Simulation summary

[PBEsol] Al3Sc (space group Pm-3m), randomly placed Cu atoms on Al sites, 2.9 per 100 lattice sites, or 4% of the Al sites: shortest Cu–Cu distance = 2.90 Å, d_min(Cu–Sc) = 2.87 Å, d_min(Cu–Al) = 2.72 Å, shortest Sc–Sc distance = 4.00 Å, d_min(Sc–Al) = 2.80 Å, shortest Al–Al distance = 2.76 Å
[PBEsol] cobalt silicide CoSi2 (space group Fm-3m), Cu randomly substituted for Co, 5.8 defects per 100 lattice sites, i.e. 17% of the Co sublattice: shortest Cu–Cu distance = 3.75 Å, d_min(Cu–Co) = 3.74 Å, d_min(Cu–Si) = 2.32 Å, shortest Co–Co distance = 3.74 Å, d_min(Co–Si) = 2.22 Å, shortest Si–Si distance = 2.58 Å